{"formula": "Ce2 Nd1 S6 Tl3", "sg": "C2/m", "xc": "r2SCAN+rVV10", "average volume per atom [Å³ per atom]": 28}
{"formula": "Ca2 Mn1 O8 Ta2", "sg": "C2/c", "xc": "r2SCAN+U", "rigidity modulus [GPa]": 43.9, "Young's modulus [GPa]": 117, "transverse contraction ratio": 0.33, "D_calc [g/cm³]": 6.33, "bulk modulus [GPa]": 113, "Ranganathan–Ostoja-Starzewski anisotropy index": 0.97}
{"formula": "Zn2GaAl2", "sg": "C2/m", "xc": "r²SCAN", "remark": "elastically unstable", "elastic constant C44 [GPa]": -4.6, "elastic constant C55 [GPa]": 7.7, "elastic constant C66 [GPa]": 4.2, "elastic constant C15 [GPa]": -28.1, "elastic constant C25 [GPa]": -0.5, "elastic constant C35 [GPa]": -11.8}
{"formula": "NaFeCr2O8", "sg": "C2/m", "xc": "r2SCAN+U", "mean Bader charge on sodium atoms [e]": 0.91, "mean Bader charge on iron atoms [e]": 2.03, "mean Bader charge on chromium atoms [e]": 2.22, "mean Bader charge on oxygen atoms [e]": -0.92}